Simulation summary

Task: estimate the r2SCAN on HSE06 geometries result for a nearest-neighbor H_i–O_As pair in ZB GaAs (charge +1, spin 1/2, about Cs symmetry, nucleus: Ga with 1 H at 2.26 Å and 3 As at 2.43 to 2.45 Å, with the most spin) (remark: this charge is never the stable one; the isotropic part lacks core polarization; in a test radical the isotropic part was over 25% off the all-electron value).
Answer: isotropic ⁶⁹Ga hyperfine coupling a 846 MHz and axial ⁶⁹Ga hyperfine coupling b (A∥ = a + 2b) 96.7 MHz

Q: What does RPBE on r2SCAN geometries give for lithium impurity atoms dissolved in Nb4N3 (#139) (rich limits set by the pure elements or spontaneous vacancies, ignoring other compounds) (remark: not checked against measurements)?
A: The equilibrium activation energy of diffusion as an interstitial, from its most stable site (Nb-rich) is 5.02 eV and the equilibrium activation energy of diffusion as an interstitial, from its most stable site (N-rich) is 6.39 eV.

Task: estimate the r2SCAN+rVV10 result for the reaction S-S + HCl → S-Cl + H-S of one molecule with one S-S bond in a-GeS2 (at one 2.06 Å bond picked as typical, with the attacked S bonded to 1 S and 1 Ge, and the leaving S to 1 S and 1 Ge at an angle of 95° to the bond) (remark: not checked against measurements; a learned potential made the glass).
Answer: energy of the molecule beside the bond before it reacts (relative to the free gas and the empty glass) -0.14 eV

Q: What does HSE06 hybrid DFT give for Pd on Ga's site in zinc-blende GaP (F-43m) (net spin 2 μB at charge -1 and 1 μB at charge -2) (remark: the spin is unsure; such energies were too low in their lab check)?
A: The vertical emission energy if radiative (electron capture at charge -1) is 0.67 eV, the vertical photoionization energy (electron release from charge -2) is 1.02 eV, the vertical emission energy if radiative (hole capture at charge -2) is 1.23 eV and the vertical photoionization energy (hole release from charge -1) is 1.59 eV.

Q: What does RPBE give for indium diffusion along the Σ11 (113)[1-10] symmetric tilt grain boundary in face-centered cubic copper (remark: the same calculation in r2SCAN missed its lab check)?
A: The migration barrier of the pair of substitutional In and a vacancy on Cu sites (along [1-10]) is 0.75 eV and the migration barrier of the pair of substitutional In and a vacancy on Cu sites (along [33-2]) is 1.07 eV.

Task: estimate the r2SCAN meta-GGA result for an O atom (bonded to 2 In and 1 Ga at 1.84 to 2.10 Å) in In-Ga-Zn oxide (amorphous, 4:1:1 metal atomic ratio) (defect-free, quenched sample 5) (remark: such values missed their lab check; a learned potential made the glass).
Answer: quadrupole coupling C_Q of ¹⁷O 6.09 MHz and field-gradient asymmetry η 0.43

Q: What does r2SCAN+rVV10 give for the ligand transfer F* + BCl3 → Cl* + BFCl2, which hands Cl to a top Al atom (originally bonded to 6 F) on sixfold-coordinated site on the α-AlF3 (01-12) surface (1.92 nm² cell) (remark: not checked against measurements)?
A: The energy of the most strongly bound state found (relative to the separated reactants) is -1.49 eV and the reaction energy (from the most strongly bound state found to the separated products) is 1.24 eV.

Q: What does r2SCAN+rVV10 give for C diffusion in bulk Rh (remark: the same calculation in r2SCAN missed its lab check)?
A: The migration barrier of the interstitial C is 1.68 eV.

Task: estimate the rev-vdW-DF2//r2SCAN+rVV10 result for the reaction O(g) → O(surface) on Ge(111), with one H on each top Ge atom, after adsorbing 1.6 O per nm² (1.25 nm² cell) (remark: r2SCAN+rVV10 missed its lab check on metals).
Answer: mean reaction energy (from zero up to this coverage) -5.60 eV

Task: estimate the r2SCAN on r2SCAN+rVV10 geometries result for a C atom (bonded to 3 H and C; one of 2 alike) of intact adsorbed AlMe2(OiPr) on pristine (0001) facet of β-phase Si3N4 (coverage 0.67 per nm²) (remark: the surface is metastable, as it has a lower form; at best metastable, as a reacted form is lower).
Answer: Bader charge of C (ground state) 0.06 e, Bader charge of C (with the core hole, counting its charge) -1.09 e, adsorbate's gain of Bader electrons with the core hole (which overstates the charge transfer) 0.11 and range of the initial-state C 1s shifts over the like atoms (highest less lowest) 0.14 eV

Task: estimate the HSE06 hybrid DFT result for Ge on Si's site next to N on Si's site in diamond cubic Si (Fd-3m) (net spin 1 μB at charge 0 and 0 μB at charge -1).
Answer: transition level above valence band (0/-1) 0.88 eV and transition level below conduction band (0/-1) 0.26 eV

Task: estimate the HISS result for a Pt_Mg center in MgO (#225) (net spin 0 μB at charge +2 and 1 μB at charge +1) (remark: the carrier changes its orbital on the way; such barriers missed their lab check, and real ones can be far lower).
Answer: Marcus capture barrier (electron capture at charge +2) 0.92 eV, classical capture barrier from the configuration-coordinate curves (hole capture at charge +1) 0.32 eV and Marcus capture barrier (hole capture at charge +1) 0.24 eV

Task: estimate the harmonic transition-state theory on RPBE//rev-vdW-DF2 result for the reaction Ru(C6H6)(chd)* → Ru(cyclo[CCHCHCHCHCH])(chd)* + H* on Ru(10-15) precovered with 11.8 H per nm² (1.69 nm² cell, chd: 1,3-cyclohexadiene) (remark: may be too fast, as any rise to the separated fragments isn't counted).
Answer: log10 of the reaction probability per collision from the gas (300 °C, if the layer doesn't block it) -17.5

Q: What does RPBE give for HfC (#225) (in tension along [110], other stresses relaxed)?
A: The true tensile stress (at 15% tensile strain) is 42.9 GPa.

Q: What does r2SCAN meta-GGA give for a Zn atom (with a share of the trapped electrons; neighbours O at 2.00, 2.11 and 2.12 Å; nearest metal Zn at 2.53 Å; 1.54 Å from the defect) at an O vacancy with one H 3.5 Å away (charge -1; as H on metal; the missing O was bonded to 3 In and 1 Zn; the metals nearest to the vacant site are Zn at 1.5 Å, Zn at 1.7 Å, Zn at 1.8 Å, Zn at 2.4 Å and Zn at 3.2 Å) in amorphous InGaZnO4 (remark: not checked against measurements; a learned potential made the glass; metals trap two of the electrons, and in HSE06 such forms are almost never as stable as charge +1; includes a lasting rearrangement of the glass; without the cell's charged background, about 0.2 eV higher per unit of positive charge; with the core hole its sign may differ)?
A: The initial-state Zn 1s binding-energy shift (relative to its element's mean in the defect-free film) is 0.89 eV and the initial-state Zn 1s binding-energy shift (relative to the same atom without the defect) is 0.74 eV.

Q: What does r2SCAN-D4/SMD//B3LYP-D4 with 12 explicit outer waters give for the aqueous equilibrium [WO3(OH)]⁻ + C2H4O3 ⇌ [WO2(C2H2O3)(OH)(H2O)]⁻ (ligand, in any protonation state: glycolate) (remark: not checked against measurements, and ωB97M-V/SMD's mean absolute error on binding constants is 2.5 log units)?
A: The log10 of the equilibrium constant at 25 °C is 7.3.

Task: estimate the r2SCAN ΔSCF on r2SCAN+rVV10 geometries result for an F atom (bonded to 2 La of the surface) of reacted SF6 (split into F4S (on La) and 2 × F (on La)) on bare hexagonal La2O3(0001) (coverage 0.83 per nm²) (remark: not checked against measurements; other products may be lower; a little less sure, as it converged slowly).
Answer: core-level F 1s binding-energy shift (relative to F bonded to S in gaseous SF6) -6.24 eV and final-state (screening) part of the F 1s shift (relative to F bonded to S in gaseous SF6) -2.65 eV

Q: What does binary-encounter-Bethe (BEB) theory on G0W0 levels//ωB97X-D3(BJ) give for gaseous InCl(OEt) (name: chloro(ethoxo)indium) (remark: not checked against measurements)?
A: The electron energy at the peak of the ionization cross section is 76 eV.

Task: estimate the r2SCAN meta-GGA result for HfN (#225) (in tension along [111], other stresses relaxed) (remark: past the first instability in r2SCAN).
Answer: transverse strain (along [1-10], at 20% tensile strain) -3.9 %, transverse strain (along [1-10], at 22.5% tensile strain) -4.0 %, transverse strain (along [1-10], at 25% tensile strain) -4.1 %, transverse strain (along [1-10], at 27.5% tensile strain) -4.2 %, transverse strain (along [1-10], at 30% tensile strain) -4.2 % and transverse strain (along [1-10], at 32.5% tensile strain) -4.2 %

Q: What does RPBE//rev-vdW-DF2 give for the reaction CoCp2* → Co(cyclo[CCHCHCHCH])(Cp)* + H* on Co/Si-terminated CoSi(100) precovered with 10.2 H per nm² (1.56 nm² cell) (remark: includes a transfer of charge that depends on the cell, and is probably overstated)?
A: The activation barrier from the adsorbed reactant is 1.03 eV.

Q: What does B3LYP-D4/C-PCM with no outer waters give for the dication [Pb(C3H4N2)2(H2O)4]²⁺ in water (distorted pentagonal pyramidal, singlet, ligand bound by 2 ring N, protonated at ring N ×2; ligand, in any protonation state: pyrazole)?
A: The highest harmonic wavenumber is 3846 cm-1.

Task: estimate the r2SCAN meta-GGA result for diffusion of the pair of substitutional W and a vacancy on Al sites along the Σ3 (111)[1-10] symmetric tilt grain boundary in CsCl-type IrAl (remark: not checked against measurements).
Answer: segregation energy from the same defect in bulk IrAl (negative if bound) -0.81 eV

Task: estimate the r2SCAN + T-matrix and Boltzmann transport result for Ir on Al's site in wurtzite AlN (P63mc) (charge -1, 3 unpaired electrons, no free-carrier scattering, 1e20 defects/cm³) (remark: this method missed its lab check on dopants that give free carriers; the defect's scattering is probably a little low; leaves out scattering by the defect's spin or reorientation).
Answer: lattice thermal conductivity at 300 K (perpendicular to c) 109 W/(m K) and lattice thermal conductivity at 300 K (along c) 119 W/(m K)

Task: estimate the optB86b-vdW result for a HfS2 monolayer on a polar single-layer CuGaP2Se6 substrate (√3×√3 on 1×1 cells, rotated by 30°, the polar layer strained to fit, the polar layer's dipole away from HfS2, which lies on its side without the Cu) (remark: not checked against measurements; rough, as the gap is nearly or fully closed; the polarity is only the starting one, as the polar layer doesn't keep both).
Answer: valence band offset (HfS2's edge minus the polar layer's) -1.107 eV, valence band edge of HfS2 relative to the vacuum below the polar layer -6.252 eV, conduction band offset (HfS2's edge minus the polar layer's) -0.519 eV and conduction band edge of HfS2 relative to the vacuum below the polar layer -5.080 eV